Calculated properties

Compound, Space group, Case, Theory, Remark, "Ge 2p ΔBE (initial state, defective minus perfect crystal, 3-atom average at 2.6 Å from the defect center) [eV]", "Ge 2p ΔBE (initial state, defective minus perfect crystal, 3-atom average at 3.9 Å from the defect center) [eV]", "Ge 2p ΔBE (initial state, defective minus perfect crystal, 2-atom average at 4.0 Å from the defect center) [eV]", "Ge 2p ΔBE (initial state, defective minus perfect crystal, 3-atom average at 4.3 Å from the defect center) [eV]", "Ge 2p ΔBE (initial state, defective minus perfect crystal, 3-atom average at 4.9 Å from the defect center) [eV]", "Ge 2p ΔBE (initial state, defective minus perfect crystal, 3-atom average at 6.4 Å from the defect center) [eV]"
diamond-cubic Ge, Fd-3m, "Bi on Ge's site next to P on Ge's site, at the measured lattice, charge 0", r2SCAN, such values missed their lab check; one k-point can split like atoms by about 0.3 eV, 0.15, -0.07, 0.09, -0.10, -0.01, -0.13